Simulation summary

Q: What does r²SCAN give for Ra2PbThO6 (space group R-3)?
A: The minimum Pb–O interatomic distance is 2.19 Å, the minimum Th–O interatomic distance is 2.29 Å and the minimum Ra–O interatomic distance is 2.90 Å.

Task: estimate the r²SCAN result for β-ruthenium tetraphosphide (space group P-1).
Answer: hole effective mass at 39° from the b axis 0.40 m_0, effective hole mass at 29 degrees from the direction perpendicular to the a–c plane 1.1 m_0 and hole effective mass at 41° from the c axis 1.5 m_0

Task: estimate the r2SCAN+U shifted to the HSE06 gap result for Sr4FeRuO8 (space group Cmmm).
Answer: zero-frequency electronic refractive index 2.24, optical dielectric constant 5.03, real part of the complex refractive index at 589 nm 2.49, double refraction at long wavelengths 0.083, birefringence value (Δn) at λ = 589 nm 0.173 and absorption threshold for vertical transitions at α = 1 μm⁻¹ 2.14 eV

Q: What does r²SCAN give for Ca4Au3Ge (space group I4/mmm)?
A: The minimum Ca–Au interatomic distance is 3.11 Å and the minimum Ca–Ge interatomic distance is 3.11 Å.

Q: What does r2SCAN+U+rVV10 give for C14H30CoN2O16 (space group P-1)?
A: The Co local moment is 2.65 μ_B.

Q: What does r²SCAN give for K2LiGaF6 (space group Fm-3m)?
A: The electron effective mass is 0.68 m_0.

Q: What does r²SCAN give for Fe2Ni (space group Cmcm)?
A: The L* is 80, the a* coordinate in CIELAB color space is -1, the CIELAB b* (+ yellow, − blue) is 1 and the CIE 1976 a,b chroma is 1.

Task: estimate the r²SCAN result for Y2Pd3Al5 (space group Cmc21).
Answer: Drude plasma frequency 3.57 eV, r.m.s. Fermi speed 4.77 ×10⁵ m/s, product of resistivity and mean free path 19.6 ×10⁻¹⁶ Ω m², minimum unscreened plasma frequency 1.69 eV, Drude plasma energy (maximum over directions) 5.15 eV and figure of merit ρλ along the optimal transport axis 9.75 ×10⁻¹⁶ Ω m²

Task: estimate the r2SCAN+rVV10 result for La5Se6 (space group C2/m).
Answer: elastic stiffness constant C44 46.5 GPa, elastic stiffness constant C55 46.7 GPa, elastic stiffness constant C66 31.6 GPa, elastic stiffness constant C15 -21.4 GPa, elastic stiffness constant C25 20.1 GPa and elastic stiffness constant C35 -0.7 GPa

Task: estimate the r²SCAN result for Ag2ZnIn2 (space group C2/c).
Answer: number of electrons in occupied 4d states per Ag atom 9.8, centre of gravity of the occupied Ag 4d states with respect to the Fermi energy -5.49 eV, number of electrons in occupied 3d states per Zn atom 10, centre of gravity of the occupied Zn 3d states with respect to the Fermi energy -7.91 eV, number of electrons in occupied 5s states per In atom 1.4 and centre of gravity of the occupied In 5s states with respect to the Fermi energy -5.36 eV

Task: estimate the r2SCAN+rVV10 result for Tl9NpTe6 (space group I4/m).
Answer: formation enthalpy -0.5 eV per atom

Q: What does r2SCAN+rVV10 give for GdHBrF (space group R-3m)?
A: The mh (∥ ab) is 2.4 m_0 and the c-axis hole effective mass is 1.4 m_0.